[DFT-PBEsol] trigonal ordered Mg0.25Zn0.75S(11-20) surface in P3m1, 7.7 Å film: ionisation energy = 6.24 eV
[PBE+D3(BJ)] rhombohedral InTlLi5 in R3m, Cd_Tl center, 1 in 4 (remark: doubtful: it includes the strain energy of another functional's geometry): ΔE_sub = 0.24 eV
[DFT-PBEsol] CdSe (cadmium(II) selenide), slab model of the (110) surface, about 8 Å thick: mean density of states in a window of roughly ±0.2 eV centred on EF = 0.078 states/eV per atom
[DFT-HSE06] rhombohedral ordered YSc0.5Ga0.5N2(11-20) surface in R3m, 6.6 Å film: ionisation energy = 3.79 eV
[DFT-PBE] trigonal Sn4CuPd3(10-10) surface in P-3m1, 3.6 Å film (remark: doubtful): mean density of states in a window of roughly ±0.2 eV centred on EF = 0.490 states/eV per atom
[DFT-r2SCAN] tetragonal BiNb(110) surface in I41md, 8.2 Å film: work function Φ = 3.87 eV
[r2SCAN+rVV10] rhombohedral CrTiC2 in R-3m (remark: doubtful: it includes the strain energy of another functional's geometry): formation energy from the elements = -0.44 eV/atom
[DFT (LDA)] rhombohedral AgYF4 in R-3m (remark: doubtful): hole effective mass (harmonic mean over directions) = 4.149 m₀
[DFT (LDA)] monoclinic ordered Sn0.5Ge0.5S in Cm (remark: doubtful: it includes the strain energy of another functional's geometry): formation energy from the elements = -0.39 eV/atom
[rev-vdW-DF2] TiN (titanium(III) nitride), (001) surface, 4.2 Å film: work function Φ = 3.17 eV [experiment: TiN (Fm-3m): work function 4.5 eV]
[DFT-PBEsol] trigonal AlGaInN3 in P3m1, Ga_Al⁰ center (site 2 of 2), 36-atom cell: average outward movement of the atoms coordinating the defect site = 0.049 Å, max. displacement of host atoms = 0.052 Å
[DFT-r2SCAN] Mg2HgZnO4 in Amm2, (010) surface, 12.0 Å film: nearest-neighbor distance averaged over all atoms = 1.967 Å, distance between the top and bottom atomic planes of the slab = 10.69 Å, shortest interatomic distance = 1.873 Å